Calculated properties

With r2SCAN with HSE06 band edges, we obtain for Zr on Zn's site in MgZnO2 (Pmc21) (an ordered alloy, with the pure elements as reservoirs) (remark: an unsure finite-size correction; not checked against measurements) an E_form (EF at midgap) of -4.94 eV and a ground-state defect charge for EF − EV = Eg/2 of 2 e.
Calculations on interstitial H near the interface of Al2O3 on Al0.25Ga0.75N(0001) (5.0 Å into the Al0.25Ga0.75N from interface 2, the N face, (000-1), of Al0.25Ga0.75N against Al2O3, bonded to 1 N at charge +1, bonded to 2 Al + 1 Ga at charge -1) with HSE06 (remark: one site in one model; a metastable level; this method missed its lab check) yield an optical (vertical) defect level for charge 0 → -1, referenced to the valence band edge of Al0.25Ga0.75N of 3.17 eV, a relaxation energy after the vertical transition from charge 0 to -1 of 1.26 eV, an optical (vertical) defect level for charge -1 → 0, referenced to the valence band edge of Al0.25Ga0.75N of 0.86 eV, a relaxation energy after the vertical transition from charge -1 to 0 of 1.05 eV and a mass-weighted displacement ΔQ between charge states 0 and -1 of 1.9 amu^½ Å.
Calculations on the gas-phase protonolysis TS for SiF3I + HI → SiF2I2 + HF (reaction path with 2S+1 = 1) with ωB97X-D3(BJ) yield a modulus of the imaginary frequency ω‡ of 248 cm⁻¹ and a sum of Hirshfeld charges on the atoms of the first reactant of -0.04 e.
Calculations on Mn diffusion by exchange with a vacancy in cubic Mo3Al (Pm-3n, no. 223) (occupying the Mo lattice site, associated with a missing Mo atom) with RPBE on r2SCAN geometries (remark: the same calculation in r2SCAN missed its lab check; an upper bound) yield a diffusion activation energy at constant vacancy concentration of 2.78 eV.
Calculations on one In atom on free-standing monolayer h-BN with a single B vacancy, at 6% biaxial tension with rev-vdW-DF2 on r2SCAN+rVV10 geometries (remark: not checked against measurements; leaving the opening costs more) yield a permeation barrier across the sheet, referenced to the landing site of 0.01 eV.
With PBEsol, we obtain for Mg-doped zinc-blende ZnS (4.17% of cations replaced) (cell and ions relaxed to zero stress, single Zn46Mg2S48 SQS cell) (remark: not checked against measurements) an a lattice parameter of 5.368 Å.
With r²SCAN, we obtain for W on Ag's site in Ag (Fm-3m) a q_Bader(W) of 0.60 e, a μ(W) of 2.30 μB and a shortest W-Ag interatomic distance of 2.89 Å.
With r²SCAN, we obtain for an O atom (bonded to 2 Ga and 1 Zn; 3.09 Å from the defect) at an O vacancy (charge 0; the missing O was bonded to 2 In and 2 Zn; nearest metals In at 1.3 Å, Zn at 2.1 Å, In at 2.4 Å, Zn at 3.1 Å and Zn at 3.1 Å) in amorphous In-Ga-Zn-O (In:Ga:Zn = 2:1:3) (remark: not checked against measurements; a learned potential made the glass; with the core hole its sign may differ) an O 1s XPS binding energy shift (initial-state approximation) referenced to the mean of all O sites in the defect-free film of 0.38 eV and an initial-state O 1s core-level shift (CLS) from the same atom's binding energy in the pristine structure of 0.20 eV.
With r²SCAN, we obtain for a Mg_Al substitutional defect at the Σ5 (310)[001] symmetric tilt GB in CuAl2 (θ) (solute on the most highly compressed Al site, 0.91 nm² of boundary per solute atom) (remark: not checked against measurements) a segregation energy relative to a substitutional site in bulk CuAl2 (negative = favorable segregation) of 0.37 eV.
With r2SCAN+rVV10, we obtain for a free-standing (210) film of 8 cation layers cut from antipolar orthorhombic (Pbca) Hf0.5Zr0.5O2 (indexed on a 10.0 × 5.2 × 5.1 Å cell, Hf and Zr in alternate planes, with 3 H2O taken up on each face per 73 Å² cell) (remark: not checked against measurements; sensitive to the arrangement of H) an average cation Bader charge in cation layer 7 (counted from the surface with the higher vacuum level) of 2.68 e and an average cation Bader charge in cation layer 8 (counted from the surface with the higher vacuum level) of 2.65 e.
With a mean-field microkinetic model on RPBE//rev-vdW-DF2 (worse than guessing on published processes), we obtain for thermal ALD of MoSi2 on Mo/Si-terminated tetragonal MoSi2(110) from MoI4, then Si3H8 (doses: 10 Pa for 2 s then 100 Pa for 10 s, with 5 s purges) (remark: this model missed its lab check; growth from the precursor alone may be false; some by-products' volatility is assumed; self-limited growth) a net GPC (Mo, 300 °C) of 3.9 atoms/nm² and a net GPC (Si, 300 °C) of 7.9 atoms/nm².
With r2SCAN on r2SCAN+rVV10 geometries, we obtain for a surface W atom (bonded to 10 W, and to Al of the adsorbate; level with the adsorbate-free surface's top heavy atom) beside intact adsorbed AlMe2Cl on bare W(110) (coverage 0.88 per nm²) (remark: at best metastable, as a reacted form is lower) an initial-state Bader charge of W (no core hole) of -0.44 e and a net Bader charge of the core-ionized tungsten atom, core-hole charge included of -1.04 e.
With PBEsol, we obtain for the band of the O-H stretch of weakly hydrogen-bonded OH bonded to Si and Zr (one mode per cell) at the reacting site after the step Zr-O-H* + HfCl4 → Zr-O-HfCl3* + HCl (earlier: ZrCl4 binds at O-H and loses Cl as HCl, then H2O replaces the grafted group's Cl with OH, releasing HCl (three times)) on hydroxylated (101) face of α-cristobalite SiO2 with 4.9 OH nm⁻² present as single silanols (in-plane cell area of 1.6 nm²) (remark: the product may have lower forms) a mean bond distance of the stretching bonds of 0.989 Å.
With r²SCAN, we obtain for a Ga atom (neighbours O at 1.85, 1.92, 1.92, 1.97 and 2.22 Å; nearest metal Ga at 2.95 Å; 3.56 Å from the defect) at an O vacancy (charge +2; the missing O was bonded to 3 Ga; nearest metals Ga at 1.6 Å, Ga at 2.1 Å, Ga at 2.2 Å, Ga at 3.1 Å and Ga at 3.3 Å) in amorphous Ga2O3 (remark: such values missed their lab check; a learned potential made the glass; includes a lasting rearrangement of the glass) a ⁷¹Ga quadrupolar coupling constant C_Q of 27.0 MHz and an electric field gradient asymmetry parameter of 0.10.
With r²SCAN, we obtain for Be on Al's site next to Hf on Al's site in wurtzite AlN (P63mc) (charge 0) a QTAIM charge of a single Al atom 3.7 Å away from the defect centre of 2.39 e, a mean QTAIM charge q(Al) of 2 atoms 4.0 Å from the centre of the defect of 2.40 e and a mean QTAIM charge q(Al) of 2 atoms 4.3 Å from the centre of the defect of 2.40 e.
With PBEsol (partly with r2SCAN force constants) + T-matrix and Boltzmann transport, we obtain for Co on Ga's site in ZnInGaO4 (R3m) (ordered model, neutral, 2 unpaired electrons, 1e20 defects/cm³) (remark: the same calculation in r2SCAN missed its lab check; leaves out scattering by the defect's spin or reorientation; the real, disordered material conducts heat much less well) an average defect scattering rate of 1.5 THz phonons from the force-constant difference alone of 0.16 ns⁻¹.